Calculated properties

Formula	Symmetry	Functional	Remark	Result	measured
Fm-3m Au(111) on Fd-3m Ge(111), fit 3	-	r2SCAN+rVV10 with HSE06 band edges	this method failed a lab check: a barrier's change between two metals on one substrate	electron barrier 0.774 eV; hole barrier -0.103 eV	Au on Ge: Schottky barrier for electrons = 0.59 eV (300 K, n-type; average where reported values spread), Schottky barrier for holes = 0.07 eV (interface Fermi level above valence-band maximum)
Fm-3m HfO2(111) on F-43m InSb(111)A	-	r2SCAN+rVV10 with HSE06 band edges	-	valence offset (film less substrate) -4.16 eV; conduction offset (film less substrate) 1.18 eV	-
Sr-terminated orthorhombic perovskite-structured SrZrO$_3$(101)/Mo(110) interface	-	r2SCAN+rVV10 with HSE06 band edges	-	electron barrier 1.18 eV	-
interface of Ga$_{0.5}$In$_{0.5}$P with In$_{0.125}$Al$_{0.375}$Ga$_{0.5}$P, pseudomorphic on GaAs(001)	-	HSE06 + SOC	-	electron barrier from the first layer into the second -0.107 eV; hole barrier from the first layer into the second 0.0586 eV; calculated first layer's gap 1.94 eV; calculated second layer's gap 1.89 eV	-
antifluorite-structured Na$_2$O(111)/Ir(001) interface	-	r2SCAN+rVV10 with HSE06 band edges	-	electron barrier 2.59 eV	-
Fm-3m YH2(111) on F-43m GaN(111)A	-	r2SCAN+rVV10 with HSE06 band edges	this method failed a lab check: a barrier's change between two metals on one substrate	electron barrier 1.46 eV; hole barrier 1.55 eV	-
F-43m CdSe(100) on P42/mnm GeO2(100), fit 2	-	r2SCAN+rVV10	-	work of separation 0.399 J/m²; shortest distance across 2.44 Å; interface dipole -0.196 eV	-
Cmcm CaAg(111) on Fm-3m TiC(100)	-	r2SCAN+rVV10	-	work of separation 1.71 J/m²; shortest distance across 2.26 Å; contact potential -1.49 eV	-
SrZn2O3	Cmc21	r²SCAN	-	bulk modulus 113 GPa	-
Fm-3m KBr(100) on P42/mnm SnO2(110)	-	r2SCAN+rVV10 with HSE06 band edges	-	valence offset (film less substrate) 0.467 eV; conduction offset (film less substrate) 3.13 eV	-
ordered Ta$_{0.5}$Nb$_{0.5}$O$_2$	C2/m, #12	r²SCAN	-	net magnetic moment 0.00 μB/atom	-
cubic CdTe(110) grown on cubic NaF(100), coincidence cell 2	-	r2SCAN+rVV10 with HSE06 band edges	-	valence offset (film less substrate) 4.24 eV; conduction offset (film less substrate) -3.30 eV	-
fcc Ni(110)/cubic CaO(100) contact, coincidence cell 2	-	r2SCAN+rVV10 with HSE06 band edges	this method failed a lab check: a barrier's change between two metals on one substrate	electron barrier 2.30 eV; hole barrier 3.01 eV	-
orthorhombic PtGe$_2$(010)/B1 KF(100) interface	-	r2SCAN+rVV10	-	shortest distance across 2.02 Å; interface dipole 2.68 eV	-
SiSe	Pnma, #62	r2SCAN+rVV10	-	volume 21.6 Å³/atom	-
P-31c Ti3O(0001) on P63/mmc CaIn2P2(0001)	-	r2SCAN+rVV10	-	shortest distance across 2.59 Å; interface dipole 0.230 eV	-
NbSi$_2$ on a Ge(110) substrate	-	r2SCAN with HSE06 band edges	-	electron barrier 0.701 eV; hole barrier -0.0480 eV	-
α-Al(111)/rhombohedral RbDyS$_2$(10$\bar{1}$4) contact	-	r2SCAN+rVV10 with HSE06 band edges	this method failed a lab check: a barrier's change between two metals on one substrate; 4f levels left out	electron barrier 0.815 eV; hole barrier 2.33 eV	-
tetragonal CuAlSe$_2$(103) grown on monoclinic AlGa$_3$N$_4$(010) [wurtzite (11-20)]	-	r2SCAN+rVV10 with HSE06 band edges	-	valence offset (film less substrate) 1.49 eV; conduction offset (film less substrate) 0.0634 eV	-
Bi$_3$CuTi$_2$Zr$_3$	P6$_3$/mcm, #193	r2SCAN+rVV10	-	bulk modulus 112 GPa	-
Pnnm InS(010) on F-43m AlAs(110)	-	r2SCAN+rVV10	-	work of separation 1.28 J/m²; shortest distance across 2.23 Å; interface dipole 1.11 eV	-
LaAu4In2	I4/mmm	r²SCAN	-	net magnetic moment 0.00 μB/atom	-
hexagonal Ti(0001)/tetragonal CuGaS$_2$(110) contact, coincidence cell 2	-	r2SCAN+rVV10 with HSE06 band edges	this method failed a lab check: a barrier's change between two metals on one substrate	electron barrier 0.635 eV; hole barrier 1.55 eV	-
amorphous Sc0.8In0.2O1.5 on 4H-SiC	-	r2SCAN with hybrid band edges	a learned potential made the glass	hole barrier 2.16 eV	-
face-centered cubic Au(111)/α-SrTa$_2$O$_6$(100) interface	-	r2SCAN+rVV10	-	shortest distance across 2.43 Å; interface dipole 1.10 eV	-
interface of Zn$_{0.9375}$Cd$_{0.0625}$O with ZnO, pseudomorphic on GaN(0001)	-	HSE06 + SOC	-	electron barrier from the first layer into the second 0.172 eV; calculated first layer's gap 2.26 eV; calculated second layer's gap 2.46 eV	-
tetragonal Sn(110)/monoclinic As$_2$Se$_3$(010) contact	-	r2SCAN+rVV10 with HSE06 band edges	this method failed a lab check: a barrier's change between two metals on one substrate	electron barrier 0.911 eV; hole barrier 1.05 eV	-
cubic LaZn(110)/SiC(110) (F$\bar{4}$3m) contact	-	r2SCAN+rVV10 with HSE06 band edges	this method failed a lab check: a barrier's change between two metals on one substrate	electron barrier 0.688 eV; hole barrier 1.54 eV	-
PtTe$_2$ monolayer supported on RuO$_2$(110)	-	r2SCAN+rVV10	-	unrelaxed work of separation 0.769 J/m²; spacing 1.97 Å; work function of the contact 5.48 eV; change of vacuum level on adding the sheet -0.821 eV	-
RhNbSb	Pnma, #62	r2SCAN+rVV10	-	net magnetic moment 0.00 μB/atom	-
TaN(10$\bar{1}$0) (P$\bar{6}$m2)/hexagonal NbN(10$\bar{1}$0) interface	-	r2SCAN+rVV10	-	shortest distance across 2.22 Å; contact potential -0.191 eV	-
monolayer SnSb$_2$Te$_4$ stacked on monolayer MoSeTe	-	r2SCAN+rVV10 with HSE06 band edges	-	electron barrier from the lower sheet into the upper -0.934 eV	-